Computed values

r²SCAN run on tetragonal RbLiZnO2 in I-4m2 finished: shear modulus G = 26.5 GPa, E-modulus = 68.7 GPa, Poisson's ratio σ = 0.30, theoretical density = 4.51 g/cc, hydrostatic bulk modulus = 55.3 GPa, Ranganathan–Ostoja-Starzewski anisotropy index = 4.1